| Formula | Space group | System | Theory | Remark | Result |
|---|---|---|---|---|---|
| monoclinic ZrO2 | P21/c | Ga on Zr's site next to Si on Zr's site, in its lowest form at each charge | r²SCAN | not checked against measurements | lowest principal value of the elastic dipole (positive if it expands the crystal) (charge -1, Fermi level at the valence band top) -15.7 eV; middle principal value of the elastic dipole (positive if it expands the crystal) (charge -1, Fermi level at the valence band top) -3.9 eV; highest principal value of the elastic dipole (positive if it expands the crystal) (charge -1, Fermi level at the valence band top) 7.5 eV |
| transition state for the gas-phase protolysis reaction HfF4 + HBr → HfBrF3 + HF | - | via the spin-singlet route | ωB97X-D3(BJ) | - | Hf-F distance (breaking bond) 2.09 Å; Hf-F Mayer bond order (breaking bond) 0.57; H-Br distance (breaking bond) 1.61 Å; H-Br Mayer bond order (breaking bond) 0.60; Hf-Br distance (forming bond) 2.80 Å; Hf-Br Mayer bond order (forming bond) 0.47 |
| (101) surface of α-cristobalite SiO2 with 4.9 Q³ silanols/nm² | - | band of the O-H stretch of OH bonded to Si (the lower in wavenumber of 2 such; one mode per cell) at the reacting site after the step O-SiMe3* + Al2Me6 → O-Al2Me5* + SiMe4 (earlier: SiMe3(NMe2) binds at O-H and loses NMe2 as HNMe2), A_cell = 1.6 nm² | GGA-PBEsol | such values missed their lab check in r2SCAN+rVV10; the product may have lower forms | harmonic wavenumber 3676 cm-1 |
| interfacial diffusion of Ta at the Mo(110)/TiN(111) coincidence interface with Ti-terminated TiN | - | lattices matched 14:13 by surface cells, in-plane rotation 0.8°, TiN lattice strained to fit by 0.2% and -2.7% | r²SCAN | this method missed its lab check; an idealized interface | migration barrier of the pair of substitutional Ta and a vacancy on Mo sites (along [-111]) 1.64 eV; migration barrier of the pair of substitutional Ta and a vacancy on Mo sites (along [1-12]) 1.64 eV |
| aqueous cleavage of the Si-O bond of SiF3-OAl(OH)3⁻ (a cluster model of a silicate of Al) by water (helped by H3PO4) | - | 3 additional explicit H₂O, etchant at 1 mol L⁻¹, associative reaction path | ωB97M-V/SMD//B3LYP-D4 | this method missed its lab check; in ωB97M-V/SMD it lies below a neighboring minimum, so is no barrier from that side; includes the metal's uptake of water; the metal may hold too few waters; forms with a further bridge, which can be much lower, were left out | Gibbs energy of the fourth transition state relative to the separated reactants (H transfer, 25 °C) -6.7 kJ/mol |
| β-Si3N4(0001) with surface densities of 6.0 nm⁻² for NH2 and 6.0 nm⁻² for NH | - | band of the N-C stretch of CH3 bonded to N (mixed with the N-C stretch of CH2 bonded to C and N; C-C stretch of CH3 bonded to C; the higher in wavenumber of 2 such; one mode per cell) at the reacting site before the step N-Hf(NH2)(NEtMe)2* + NH3 → N-Hf(NH2)2(NEtMe)* + HNEtMe (earlier: Hf(NEtMe)4 binds at N-H and loses NEtMe as HNEtMe, then NH3 replaces the grafted group's NEtMe with NH2, releasing HNEtMe), A_cell = 1.5 nm² | r2SCAN+rVV10 | - | mean length of the stretching bonds 1.451 Å; Cartesian force constant between the bond's two atoms (along the bond) 19.5 eV/Å²; share of the named motion in the band 37 % |
| rutile TiO2 | P42/mnm | Zn on Ti's site, charge -1, spin 1/2, about Cs symmetry | HSE | this charge is never the stable one | net spin on all the O atoms 1.05 electrons; net spin on all the Ti atoms -0.06 electrons; net spin on all the Zn atoms 0.00 electrons |
| Si(110), with one H on each top Si atom, then modified (added H: 3.2 per nm²) | - | recoil ejection of H from the surface, kick along the outward normal to the H atom, which has 1 H-Si bond to the surface and is outermost, 1.25 nm² cell at 0 K, one trajectory after a recoil of 4.327 eV | r2SCAN molecular dynamics | - | rise of the H (at 1.93 fs) 0.54 Å; rise of the H (at 4.21 fs) 1.06 Å; rise of the H (at 7.22 fs) 1.55 Å; rise of the H (at 11.19 fs) 2.01 Å; rise of the H (at 17.86 fs) 2.55 Å |
| amorphous GaZnO_x (Ga/Zn = 2/1) | - | Zn atom (neighbours O at 1.93, 1.97 and 2.05 Å; H at 1.63 Å; nearest metal Ga at 2.71 Å; 1.63 Å from the defect) at interstitial H (charge -1; as H on metal; nearest metals Zn at 1.6 Å, Ga at 1.9 Å, Ga at 2.9 Å, Ga at 2.9 Å and Ga at 3.0 Å) | LAK ΔSCF on r2SCAN geometries | not checked against measurements; a learned potential made the glass; usually not the lowest form at this charge; without the cell's charged background, about 0.2 eV higher per unit of positive charge | core-level Zn 2p binding-energy shift (relative to its element's mean in the defect-free film) -0.32 eV |
| adsorbate-free Co(0001) | - | Cl atom (bonded to Zr, and to Co of the surface; one of 2 alike) of intact adsorbed ZrCl4, adsorbate coverage of 1.19 per nm² | PBEsol ΔSCF on r2SCAN+rVV10 geometries | its lab check passed, but had no case like this | core-level Cl 2p3/2 binding energy (from the Fermi level, calibrated to one measured line) 198.49 eV |
| amorphous Ga-Zn oxide (Ga:Zn = 1:1) | - | O atom (bonded to 3 Ga; 3.35 Å from the defect) at an O vacancy holding one H (charge +1; as H on metal; the missing O was bonded to 2 Ga and 1 Zn; nearest metals Ga at 1.8 Å, Ga at 2.7 Å, Zn at 3.0 Å, Zn at 3.5 Å and Ga at 3.6 Å) | r²SCAN | such values missed their lab check; a learned potential made the glass | quadrupole coupling C_Q of ¹⁷O 5.82 MHz; field-gradient asymmetry η 0.24 |
| Zr on Al's site near the interface of amorphous ZrO2 on amorphous Al2O3 | - | 5.0 Å into the amorphous Al2O3 from interface 1, at a site bonded to 5 O, Fermi level at the VBM of amorphous ZrO2, against hcp Zr and fcc Al | HISS | one site in one model; a hybrid's energy for a metal is a doubtful reference; not checked against measurements | formation energy (charge +1) -5.34 eV |
| AsIn | F-43m, no. 216 | pure shear stress on the (111) plane in the [1-10] direction | r²SCAN | - | strain energy (at 21% shear strain) 80.7 meV/atom; strain energy (at 24.5% shear strain) 106.4 meV/atom; strain energy (at 28% shear strain) 134.1 meV/atom; strain energy (at 31.5% shear strain) 162.8 meV/atom; strain energy (at 35% shear strain) 191.6 meV/atom; strain energy (at 38.5% shear strain) 219.0 meV/atom |
| IrSi (1 0 1) surface | Pnma, no. 62 | MnP prototype, axis order b < a < c, 16.6-Å slab, 1×1 relaxation cell, cleavage between planes spaced 0.98 Å, Si termination on both surfaces, Ir at a depth of 0.33 Å below the outermost atom | r²SCAN | - | outward displacement from the bulk site -0.04 Å; lateral displacement from the bulk site 0.05 Å; Bader charge -1.15 e; shortest Ir-Si distance 2.379 Å |
| HfN | Fm-3m, no. 225 | suspended (110)-oriented film, 1.75 nm in thickness,, 11-atomic-layer-thick film | r²SCAN | this method missed its lab check on elements' work functions; magnetic here, unlike the bulk, perhaps spuriously | work function 3.83 eV |
| AlCV2 | P63/mmc, no. 194 | lanthanum-on-aluminum substitution (La_Al) | PBEsol on r2SCAN geometries | not checked against measurements; may not be converged with the cell's size | solution energy (against bulk La and bulk Al) 3.36 eV |
| amorphous InGaO_x (In/Ga = 1/1) | - | In atom (bonded to 6 O; 3.93 Å from the defect) at an O vacancy (charge +2; the missing O was bonded to 3 In and 1 Ga; nearest metals In at 2.4 Å, In at 2.5 Å, Ga at 2.7 Å, In at 2.7 Å and Ga at 3.2 Å) | r²SCAN | not checked against measurements; a learned potential made the glass; the structure isn't a minimum in HSE06; without the cell's charged background, about 0.2 eV higher per unit of positive charge; with the core hole its sign may differ | initial-state In 1s binding-energy shift (relative to its element's mean in the defect-free film) 0.31 eV; initial-state In 1s binding-energy shift (relative to the same atom without the defect) 0.08 eV |
| MoP | P-6m2, no. 187 | N at a vacancy trap on the P sublattice, relative to the defect-free crystal, N adjacent to 6 Mo, NH3 as N source and H2 as by-product, pure P as reservoir for the removed P | r2SCAN+rVV10 on rescaled r2SCAN geometries | not checked against measurements | solution energy (without zero-point energy) 3.05 eV; solution energy (with zero-point energy from r2SCAN) 2.58 eV |
| amorphous In-Ga-Zn oxide (In:Ga:Zn = 1:3:2) | - | O atom (neighbours Zn at 1.89 Å (which has 3 O), Zn at 1.96 Å (4 O), Zn at 2.00 Å (4 O), Zn at 2.10 Å (4 O); 2.46 Å from the defect) at an O vacancy (charge +2; the missing O was bonded to 1 In, 1 Ga and 2 Zn; nearest metals Ga at 1.9 Å, Zn at 2.3 Å, Zn at 2.3 Å, In at 2.8 Å and Zn at 3.4 Å), 1 eV broadening, energy scale calibrated to ZnO's measured peak | r2SCAN with a full core hole | such values missed their lab check; a learned potential made the glass | onset of the O K-edge absorption (where the cross-section reaches 0.25 Mb) 532.04 eV; centroid of the O K-edge absorption (over 528 to 548 eV) 538.61 eV; peak energy of the O K-edge absorption (1st of 4 peaks) 533.6 eV; peak energy of the O K-edge absorption (2nd of 4 peaks) 536.4 eV; peak energy of the O K-edge absorption (3rd of 4 peaks) 541.9 eV; peak energy of the O K-edge absorption (4th of 4 peaks) 546.8 eV |
| 4H-CSi | - | complex of a gallium-on-silicon substitution and a vanadium-on-silicon substitution, Si(h) and Si(k) sites, total magnetization 0 μ_B (q = 0) and 1 μ_B (q = -1) | r²SCAN | such energies were too low in their lab check | vertical emission energy if radiative (electron capture at charge 0) 0.84 eV; vertical photoionization energy (electron release from charge -1) 1.47 eV; vertical emission energy if radiative (hole capture at charge -1) 1.14 eV; vertical photoionization energy (hole release from charge 0) 1.77 eV |
| otherwise H-covered Ge(110) | - | band of the bend of SiH bonded to Ge (one mode per cell) at the reacting site after the step SiH3* → SiH* + H2(g) (at two bonded surface atoms (Ge-SiH3 and Ge-H)), 1.4 nm² cell | r2SCAN+rVV10 | not checked against measurements; the product may have lower forms | infrared intensity (per cell, field normal to the surface) 0.2 km/mol |
| AlN | - | magnesium–vacancy defect pair (Mg_Al–V_N), Q = -1, S = 1/2, point group ~Cs | PBEsol on HSE06 geometries | - | net spin on all the Al atoms 0.66 electrons; net spin on all the Mg atoms 0.06 electrons; net spin on all the N atoms 0.29 electrons |
| dissociation of adsorbed N2O into adsorbed NO and N on CH2CHCHCH2-precovered Ru(0001) (2.0 CH2CHCHCH2 per nm²) | - | lateral cell area: 1.02 nm² | harmonic transition-state theory on r2SCAN+rVV10//rev-vdW-DF2 | the same calculation in rev-vdW-DF2 missed its lab check on clean surfaces' barriers | log10 of the forward rate constant in s⁻¹ (200 °C) 11.4; log10 of the forward rate constant in s⁻¹ (300 °C) 11.7; log10 of the forward rate constant in s⁻¹ (400 °C) 11.9; log10 of the backward rate constant in s⁻¹ (300 °C, per site at unit coverages) -6.7; log10 of the reaction probability per collision from the gas (300 °C, if the layer doesn't block it) 0.0 |
| Ir | Fm-3m, no. 225 | kink in a step parallel to the [1-10] direction on the (110) facet, from the unreconstructed (10 11 -2) vicinal surface, kink spacing 10.8 Å, terrace width 10.1 Å | RPBE on rescaled PBEsol geometries | the same calculation in r2SCAN+rVV10 missed its lab check; not converged with the slab's thickness or the k-mesh | mean distance between thermal kinks (estimated at 25 °C for independent kinks) 24000 nm; mean distance between thermal kinks (estimated at 200 °C for independent kinks) 280 nm; mean distance between thermal kinks (estimated at 400 °C for independent kinks) 29 nm |
| ordinary Ge–Ge bond in the vicinity of the interface of nitrided GeO2 with (001) germanium | - | 1.1 Å into the Ge from interface 2, at a site bonded to 3 Ge + 1 N | HSE | one site in one model; its rebonding leaves an atom further out short of a bond; this method missed its lab check | effective correlation energy U (charge +1) -1.37 eV |
| amorphous HfO2 with 6.7 OH per nm² | - | C atom (in C9H17N2Zr; bonded to H, 2 C and Zr; one of 5 alike) of the adsorbed product of the step O-H* + ZrCp(NMe2)3 → O-Zr(C5H5)(NMe2)2* + HNMe2, coverage 0.84 per nm² | HSE06 ΔSCF on r2SCAN+rVV10 geometries | not checked against measurements; one small patch, and a learned potential made the glass; the product may have lower forms | core-level C 1s binding-energy shift (relative to C bonded to H, 2 C and Zr in gaseous ZrCp(NMe2)3) -0.91 eV |
| AlRu | Pm-3m, no. 221 | titanium diffusion by exchange with a vacancy, Ti_Ru + V_Ru start, lowest-energy pair with Ti on the Al site, rich limits from the elemental phases or spontaneous vacancy formation, competing phases ignored | optB86b-vdW on r2SCAN geometries | the same calculation in r2SCAN missed its lab check; an upper bound; diffusion in real samples may be far faster | activation energy of diffusion with equilibrium vacancies (Ru-rich) 3.63 eV; activation energy of diffusion with equilibrium vacancies (Al-rich) 2.37 eV |
| HCl* on Cl-precovered Al-terminated γ-TiAl(110) (11.0 Cl per nm²) | - | lateral cell area: 1.37 nm² | RPBE//rev-vdW-DF2 | the same calculation in rev-vdW-DF2 missed its lab check on clean surfaces; the surface itself rearranges; the layer rearranges into a lower form than its reference; may include a further rebuilding of the surface; the layer is metastable | adsorption energy (negative if bound) 0.02 eV; change in adsorption energy from the clean surface (positive if weaker) 0.05 eV |
| HfZrO4 | Pc | C on O's site next to Y on Hf's site, polar orthorhombic phase, Hf and Zr in alternate (001) planes, charge +1, on the O site with 2 Zr at 2.04 to 2.16 Å and 1 Hf at 2.13 Å, atom: Zr with 6 O at 2.03 to 2.28 Å and 1 C at 2.12 Å, 2.1 Å from the defect | HSE06 ΔSCF on r2SCAN geometries | such values missed their lab check, which had only other elements | core-level Zr 3d binding-energy shift (relative to the perfect crystal) -1.07 eV |
| GaInO4Zn | P2/m, no. 10 | gallium–zinc defect pair (Ga_Zn–Zn_Ga), cation-ordered structure, total magnetic moment 1 μB for q = +1 and 0 μB for q = 0, metastable configuration at q = 0 | HSE06 + one-dimensional multiphonon theory | other routes probably dominate; such values missed their lab check badly, and real capture can be far faster | direct multiphonon capture cross-section at 300 K (electron capture at charge +1) 1.2e-22 cm²; direct multiphonon capture cross-section at 150 K (electron capture at charge +1) 2.3e-24 cm²; direct multiphonon capture cross-section at 450 K (electron capture at charge +1) 2.5e-21 cm²; direct multiphonon capture coefficient at 300 K (electron capture at charge +1) 2.8e-15 cm³/s; activation energy of the capture cross-section near 300 K (electron capture at charge +1) 0.19 eV |
| ligand-exchange pathway from HfI4 + SiH2Cl2 to HfHI3 + SiHCl2I in the gas phase | - | - | CCSD(T)//ωB97X-D3(BJ) | not checked against measurements; the saddle lies below the separated products; its basis overbinds saddles with such heavy atoms, so the barrier is probably too low | activation enthalpy at 298 K (from separated reactants, singlet path) 99.2 kJ/mol |
| monoclinic ZrO2(010) slab contacted on both sides by TiN(001), with a surplus of 5.5 O atoms nm⁻² | - | Cl on N's site (in the electrode's outer plane; nearest its centre are Cl at 0.0 Å, Ti at 2.4 Å and Ti at 2.5 Å) in a stack | PBEsol on r2SCAN geometries | atoms' shifts narrowly missed their lab check; one small model of the interface | initial-state N 1s binding-energy shift caused by the defect (mean over 2 atoms 3.0 Å from the defect's centre) -0.08 eV; initial-state O 1s binding-energy shift caused by the defect (one atom 3.0 Å from the defect's centre) -0.03 eV; initial-state N 1s binding-energy shift caused by the defect (mean over 2 atoms 3.1 Å from the defect's centre, the lower in value of 2 sorts there) -0.03 eV; initial-state N 1s binding-energy shift caused by the defect (mean over 2 atoms 3.1 Å from the defect's centre, the higher in value of 2 sorts there) 0.07 eV; initial-state O 1s binding-energy shift caused by the defect (one atom 3.1 Å from the defect's centre) 0.08 eV; initial-state N 1s binding-energy shift caused by the defect (one atom 3.2 Å from the defect's centre) 0.09 eV |